Computed values

At the r2SCAN0 level, calcite-type scandium borate in R-3c (remark: without LO-TO splitting) shows a highest optical phonon frequency at Γ of 1278 cm⁻¹.
According to HSE06, without spin-orbit coupling, Ca<sub>3</sub>Al<sub>2</sub>O<sub>6</sub> (tricalcium aluminate) in I4/mmm has a calculated bandgap of the photodiode absorber of 4.21 eV.
At the r2SCAN level, Zn<sub>3</sub>GaAlO<sub>6</sub> in R3m shows a κ<sub>L</sub> along the highest-κ direction at room temperature (r2SCAN, BTE) of 15.91 W/mK.
According to r2SCAN, Mg2CdZn2Se5 in Imm2 has a lattice thermal conductivity κ<sub>a</sub> at room temperature from r2SCAN BTE calculations of 8.27 W/mK, a lattice thermal cond. κ<sub>latt</sub> ∥ b (T = 300 K, r2SCAN, Boltzmann eq.) of 5.21 W/mK, a c-axis κ<sub>lat</sub> at room temperature from first-principles Boltzmann transport (r²SCAN) of 6.97 W/mK, a Λ<sub>50</sub> at room temperature (phonon BTE, r2SCAN) of 108.3 nm, an isotopically pure average lattice thermal conductivity at room temperature (r2SCAN, BTE) of 7.05 W/mK and a r2SCAN BTE 4ph share of heat-carrying phonon scattering at room temperature of 14.2 %.
At the r2SCAN level, Fe<sub>3</sub>Al<sub>2</sub>B<sub>2</sub> in Cmmm (remark: the magnetic order is undecided) shows a total magnetic moment per atom of 0.00 μB/atom.
At the r2SCAN level, CeO (cerium monoxide) in Fm-3m (remark: the magnetic order is undecided) shows a total magnetic moment per atom of 0.00 μB/atom.
At the r2SCAN level, Zr6CoBi2 in P-62m shows a formation energy per atom of -0.40 eV per atom.
At the r2SCAN, for the best-conducting or the mean polarisation level, Sr<sub>2</sub>AgIn<sub>3</sub> in P3m1 (remark: above a zero of ε1 at 3.61 eV that is too damped to count) shows an energy of the first plasmon for the polarisation of highest conductivity or averaged over polarisations of 10.43 eV.